{"compound": "Ba2Cu5Zn12", "space_group": "R-3m", "method": "DFT-r2SCAN", "formation energy [eV per atom]": -0.13}